r2SCAN meta-GGA run on Cs2Au2Cd [Immm] finished: cell volume per atom = 34 Å3/atom